DFT results

According to hybrid DFT (HSE06), SrPd5Bi2 (Immm) has an electronic density of states near the Fermi level (within about 0.2 eV) of 0.325 states/eV per atom.